Calculated properties

The (100) surface of Al2Cu (C2/m) (20.1 Å film) was studied in LDA, where its work function equals 4.36 eV.

3R-LaCuO2 (11-20) (thickness t = 9.6 Å) was studied in GGA-PBE, where its electron affinity equals 1.53 eV.

A 2D form of MoW3S8 was studied in GGA-PBE (remark: doubtful: it includes the strain energy of another functional's geometry), where its energy of mixing from MoS2 and WS2 as such sheets equals -1.786 meV/atom.

Within GGA-PBE, rhombohedral HfNbC2 (R-3m) (remark: doubtful: it includes the strain energy of another functional's geometry) is found to have a formation energy of -0.85 eV per atom.